compound & space group & case & functional & remark & result \\
\hline
clean Ir(111) surface & - & band of the symmetric Ir-O stretch of O bonded to three Ir (one mode per cell) at the reacting site after the step RuO4 → RuO3* + O*, A$_{cell}$ = 1.0 nm² & rev-vdW-DF2 & such values missed their lab check in r2SCAN+rVV10; the product may have lower forms & harmonic vibrational frequency 520 cm-1 \\
amorphous SiO$_2$ with 4.1 OH/nm² & - & band of the Si-O stretch of OH bonded to Ru and Si (one mode per cell) at the reacting site before the step O-H* + O-Ru(EtCp)* → (O)2Ru* + EtCpH (earlier: Ru(EtCp)(dmpd) binds at O-H and loses dmpd as Hdmpd; dmpd = 2,4-dimethylpentadienyl), A$_{cell}$ = 1.5 nm² & r2SCAN+rVV10 & such values missed their lab check in r2SCAN+rVV10; one small patch, and a learned potential made the glass & harmonic vibrational frequency 868 cm-1; harmonic frequency with H replaced by D 862 cm-1 \\
(0001)-oriented α-Al$_2$O$_3$ with a hydroxylated surface (15.3 bridging OH sites/nm²) & - & band of the Al-O stretch of OH bonded to two Al and Hf (mixed with the motion of the slab's own bonds; antisymmetric Al-O stretch of OH bonded to two Al; the lower in wavenumber of 2 such; one mode per cell) at the reacting site before the step O-H* + (O)2HfCl2* → (O)3HfCl* + HCl (earlier: HfCl4 binds at O-H and loses Cl as HCl, then the grafted group loses Cl as HCl to another O-H), A$_{cell}$ = 1.4 nm² & DFT-PBEsol & such values missed their lab check in r2SCAN+rVV10; less sure, as it couples to atoms that were held & harmonic vibrational frequency 589 cm-1 \\
zinc-blende Si$_{0.5}$Ge$_{0.5}$ & - & F interstitial defect next to Sb on the Si site (F$_{\mathrm{i}}$–Sb$_{\mathrm{Si}}$), an ordered alloy, charge 0, Cs symmetry, local vibrational mode: the 2nd highest of 5 found about its light atoms, mostly of atoms other than the defect's F & HSE06 at r2SCAN's lattice & the defect has a further local mode, which wasn't calculated & harmonic vibrational frequency (64-site supercell, single k-point) 434 cm-1 \\
HfO$_2$($\bar{1}$11) (monoclinic, hydroxylated, terminal OH 2.3/nm², bridging OH 2.3/nm²) & - & band of the bend of OH bonded to Hf (one mode per cell) at the reacting site before the step O-H* + AlMe3 → O-AlMe2* + CH4, A$_{cell}$ = 1.3 nm² & r2SCAN+rVV10 & such values missed their lab check in r2SCAN+rVV10 & harmonic vibrational frequency 689 cm-1 \\
AlN(10-10), with one NH2 on each top Al and one H on each top N & - & band of the scissor of NH2 bonded to Hf (2 modes per cell) at the reacting site after the step N-H* + N-Hf(NH2)3* → (N)2Hf(NH2)2* + NH3 (earlier: HfCl4 binds at N-H and loses Cl as HCl, then NH3 replaces the grafted group's Cl with NH2, releasing HCl (three times)), 0.9 nm² cell & DFT-PBEsol & the product may have lower forms & intensity-weighted band center in the harmonic approximation 1459 cm-1 \\
clean Ru(0001) surface & - & band of the C-C stretch of CH bonded to two C and Ru (the 3rd highest in wavenumber of 5 such; one mode per cell) at the reacting site after the step RuCp2 → Ru(C5H5)* + C5H5*, A$_{cell}$ = 1.0 nm² & DFT-PBEsol & such values missed their lab check in r2SCAN+rVV10; the product may have lower forms & harmonic vibrational frequency 1115 cm-1 \\
tungstenite (tungsten disulphide) & P6$_3$/mmc & Nb on the W site next to N on the S site (NbW–NS), 2H polytype, at the measured lattice, charge 0, Cs symmetry, local vibrational mode: the highest of 5 & DFT-r2SCAN & - & harmonic frequency 634 cm-1; harmonic frequency ω with nitrogen-15 substituted for the defect's nitrogen-14 atom 614 cm-1 \\
(0001) face of beta-Si$_3$N$_4$ carrying 6.0 NH$_2$ sites and 6.0 NH sites per nm² & - & band of the rock of NH2 bonded to Si (the 2nd highest in wavenumber of 3 such; one mode per cell) at the reacting site after the step N-HfCl(NH2)2* + NH3 → N-Hf(NH2)3* + HCl (earlier: HfCl4 binds at N-H and loses Cl as HCl, then NH3 replaces the grafted group's Cl with NH2, releasing HCl (twice)), A$_{cell}$ = 1.5 nm² & r2SCAN+rVV10 & such values missed their lab check in r2SCAN+rVV10; the product may have lower forms & harmonic vibrational frequency 924 cm-1 \\
clean Mo(110) surface & - & band of the scissor of NH2 bonded to two Mo (one mode per cell) at the reacting site before the step NH2* → NH* + H* (earlier: NH2 is adsorbed alone), A$_{cell}$ = 1.1 nm² & DFT-PBEsol & such values missed their lab check in r2SCAN+rVV10 & harmonic vibrational frequency 1462 cm-1 \\
otherwise H-passivated Si(001)-(2×1) surface & - & band of the wag of BH2 bonded to Ge and Si (mixed with the bend of SiH bonded to B and two Si; one mode per cell) at the reacting site after the step BH3(g) → BH2* + H* (at the two atoms of one dimer (bare Si and bare Ge)), A$_{cell}$ = 2.4 nm² & rev-vdW-DF2 & other bonds also changed, which the equation doesn't show; the product may have lower forms & harmonic vibrational frequency 742 cm-1 \\
4H-SiC & P63mc & interstitial C next to interstitial C, 4H polytype, charge +1, Cs symmetry, local vibrational mode: the highest of 4, shared by the defect's C and C & PBEsol at r2SCAN's lattice & - & harmonic frequency 1658 cm-1 \\